We ran r²SCAN on O₅TeTl₄ [#87] and found that its cell parameter a is 9.665 Å, its c lattice constant is 3.961 Å, its ρ is 9.200 g/cm3 and its mean nearest-neighbor separation is 2.188 Å.
We ran GGA-PBEsol on BrI₂PbTl [#47] (1 GPa) and found that its theoretical minimum direct band gap is 1.150 eV.